Computed values

Calculations on silicon incorporated on the platinum sublattice in Pt2Al3 [P-3m1] (sublattice concentration 1/18) with r²SCAN+rVV10 (remark: doubtful) yield a substitutional energy of 3.51 eV.
With HSE06 hybrid DFT, we obtain for LaCu2InO4(11-20) surface [P-3m1] (3.6-Å-thick slab) an electron affinity (EA) of 2.62 eV.
Calculations on LaPdSb2(1 0 0) surface [P4/nmm] (6.7-Å-thick slab) with optB88-vdW yield a density of states N(E) averaged over approximately EF ± 0.2 eV of 0.746 states/eV per atom.
With HSE06 hybrid DFT, we obtain for MgHg4SeTe4(1 0 0) surface [Imm2] (4.6-Å-thick slab) a valence band maximum below the vacuum level of 5.52 eV.